Crystal	Symmetry	Case	Theory	Remark	Formation energy [eV per atom]
ruthenium germanide RuGe	P63/mmc, hexagonal	from an initial WZ structure	RPA@r2SCAN	-	0.35
CuMg3O4	R-3m	-	r2SCAN	-	-2.39
mercury bromide HgBr3	C2, monoclinic	-	PET-OMat-S (machine-learned potential)	-	-0.50
ZrTeSe4	C2/m	-	r2SCAN+D3(BJ)	-	-0.78
copper chromium sulfide Cu2CrS4	I-42m, tetragonal	-	rev-vdW-DF2	-	-0.48
barium hafnium titanium oxide Ba4Hf3TiO11	P4mm, tetragonal	-	r2SCAN+rVV10	doubtful: it includes the strain energy of another functional's geometry	-3.50
Nb-Ru compound Nb2Ru	P-3m1, trigonal	-	revTPSS	doubtful: it includes the strain energy of another functional's geometry	-0.20
nickel ruthenium aluminum silicide Ni2Ru2Al5Si3	Fmm2, orthorhombic	-	PBEsol	-	-0.44